Task: estimate the HSE06 on r²SCAN geometries result for an O atom (neighbours Ga at 1.79 Å (which has 3 O), Ga at 1.90 Å (5 O), Ga at 2.21 Å (5 O); 2.64 Å from the defect) at an O vacancy with one H 2.1 Å away (charge 0; as H on metal; the missing O was bonded to 3 Ga; the metals nearest to the vacant site are Ga at 1.1 Å, Ga at 1.8 Å, Ga at 3.0 Å, Ga at 3.5 Å and Ga at 3.7 Å) in amorphous Ga2O3 (remark: not checked against measurements; a learned potential made the glass; this form is never the stable one in HSE06).
Answer: isotropic ¹⁷O hyperfine constant a_iso -32.1 MHz, principal ¹⁷O HFCC (smallest in magnitude) -14.6 MHz, principal ¹⁷O HFCC (middle in magnitude) -15.3 MHz and principal ¹⁷O HFCC (largest in magnitude) -66.3 MHz

Task: estimate the LAK on r²SCAN geometries result for an O atom (neighbours Zn at 1.91 Å (which has 4 O), Zn at 2.06 Å (4 O), Zn at 2.07 Å (4 O), In at 2.14 Å (2 O); 3.1 Å from the defect) at an O vacancy holding one H (charge 0; as H on metal; the missing O was bonded to 2 In and 2 Zn; nearest metals In at 1.6 Å, In at 2.1 Å, Zn at 2.3 Å, Zn at 3.1 Å and Zn at 3.5 Å) in amorphous InGaZnO_x (In/Ga/Zn molar ratio 5/1/6) (remark: not checked against measurements; a learned potential made the glass; it may ionize in a larger cell; this form is never the stable one in HSE06).
Answer: isotropic ¹⁷O hyperfine constant a_iso -48.6 MHz, principal ¹⁷O HFCC (smallest in magnitude) -38.2 MHz, principal ¹⁷O HFCC (middle in magnitude) -38.4 MHz and principal ¹⁷O HFCC (largest in magnitude) -69.2 MHz

Q: What does LAK on r²SCAN geometries give for an O atom (neighbours Ga at 1.79 Å (which has 3 O), In at 2.08 Å (5 O), In at 2.13 Å (6 O); 3.31 Å from the defect) at an O vacancy holding one H (charge 0; as H on metal; the missing O was bonded to 1 In, 1 Ga and 2 Zn; nearest metals Ga at 2.0 Å, In at 2.1 Å, Zn at 2.1 Å, Ga at 2.9 Å and Zn at 3.3 Å) in amorphous InGaZnO4 (cooled at 3 K/ps) (remark: not checked against measurements; a learned potential made the glass; this form is never the stable one in HSE06)?
A: The isotropic ¹⁷O hyperfine constant a_iso is -33.5 MHz, the principal ¹⁷O HFCC (smallest in magnitude) is -23.2 MHz, the principal ¹⁷O HFCC (middle in magnitude) is -23.6 MHz and the principal ¹⁷O HFCC (largest in magnitude) is -53.8 MHz.

Q: What does LAK on r²SCAN geometries give for an O atom (neighbours Ga at 1.90 Å (which has 3 O), Ga at 1.90 Å (4 O), In at 2.18 Å (5 O), In at 2.53 Å (6 O); 3.23 Å from the defect) at an O vacancy with one H 3.4 Å away (charge 0; as H on metal; the missing O was bonded to 1 Ga and 3 Zn; the metals nearest to the vacant site are Zn at 1.7 Å, Ga at 1.8 Å, Zn at 2.0 Å, In at 3.2 Å and Ga at 3.5 Å) in amorphous InGaZnO_x (In/Ga/Zn molar ratio 3/2/1) (remark: not checked against measurements; a learned potential made the glass; this form is never the stable one in HSE06)?
A: The isotropic ¹⁷O hyperfine constant a_iso is -38.8 MHz, the principal ¹⁷O HFCC (smallest in magnitude) is -26.6 MHz, the principal ¹⁷O HFCC (middle in magnitude) is -26.8 MHz and the principal ¹⁷O HFCC (largest in magnitude) is -63.0 MHz.

Q: What does LAK on r²SCAN geometries give for an O atom (neighbours Ga at 1.87 Å (which has 5 O), Ga at 1.87 Å (3 O), Ga at 1.88 Å (4 O); 2.77 Å from the defect) at an O vacancy holding one H (charge 0; as H on metal; the missing O was bonded to 2 In and 2 Ga; nearest metals Ga at 1.8 Å, In at 2.0 Å, In at 2.3 Å, Ga at 2.5 Å and Ga at 3.7 Å) in amorphous In-Ga oxide (In:Ga = 1:2) (remark: not checked against measurements; a learned potential made the glass; it may ionize in a larger cell; this form is never the stable one in HSE06)?
A: The isotropic ¹⁷O hyperfine constant a_iso is -88.0 MHz, the principal ¹⁷O HFCC (smallest in magnitude) is -79.0 MHz, the principal ¹⁷O HFCC (middle in magnitude) is -79.0 MHz and the principal ¹⁷O HFCC (largest in magnitude) is -107 MHz.

Task: estimate the LAK on r²SCAN geometries result for an O atom (neighbours Ga at 1.83 Å (which has 4 O), Ga at 1.83 Å (3 O), Zn at 1.97 Å (4 O); 2.88 Å from the defect) at an O vacancy (charge +1; the missing O was bonded to 2 Ga and 1 Zn; nearest metals Ga at 1.9 Å, Zn at 2.5 Å, Zn at 2.9 Å, Ga at 3.2 Å and Ga at 3.5 Å) in amorphous oxide of Ga and Zn in the atomic ratio 2:1 (remark: not checked against measurements; a learned potential made the glass; this form is never the stable one in HSE06).
Answer: isotropic ¹⁷O hyperfine constant a_iso -76.0 MHz, principal ¹⁷O HFCC (smallest in magnitude) -62.0 MHz, principal ¹⁷O HFCC (middle in magnitude) -63.0 MHz and principal ¹⁷O HFCC (largest in magnitude) -104 MHz

Task: estimate the HSE06 on r²SCAN geometries result for an O atom (neighbours Ga at 1.82 Å (which has 4 O), Ga at 1.85 Å (3 O), In at 2.35 Å (5 O); 3.48 Å from the defect) at an O vacancy with one H 3.1 Å away (charge 0; as a hydroxyl; the missing O was bonded to 1 In and 2 Ga; the metals nearest to the vacant site are Ga at 1.5 Å, Ga at 1.5 Å, Ga at 3.0 Å, In at 3.0 Å and In at 3.4 Å) in amorphous oxide of In and Ga in the atomic ratio 1:5 (remark: not checked against measurements; a learned potential made the glass; this form is never the stable one in HSE06).
Answer: isotropic ¹⁷O hyperfine constant a_iso -54.1 MHz, principal ¹⁷O HFCC (smallest in magnitude) -42.0 MHz, principal ¹⁷O HFCC (middle in magnitude) -42.9 MHz and principal ¹⁷O HFCC (largest in magnitude) -77.5 MHz

Q: What does DFT (r2SCAN) give for an O atom (neighbours Zn at 1.94 Å (which has 4 O), In at 2.05 Å (3 O), In at 2.14 Å (5 O); 4.84 Å from the defect) at an O vacancy holding one H (charge 0; as H on metal; the missing O was bonded to 2 In and 2 Zn; nearest metals Zn at 1.8 Å, Zn at 2.1 Å, In at 2.5 Å, In at 2.8 Å and In at 3.1 Å) in amorphous oxide of In and Zn in the atomic ratio 2:1 (remark: not checked against measurements; a learned potential made the glass; it may ionize in a larger cell; this form is never the stable one in HSE06)?
A: The isotropic ¹⁷O hyperfine constant a_iso is -62.0 MHz, the principal ¹⁷O HFCC (smallest in magnitude) is -50.2 MHz, the principal ¹⁷O HFCC (middle in magnitude) is -50.6 MHz and the principal ¹⁷O HFCC (largest in magnitude) is -85.2 MHz.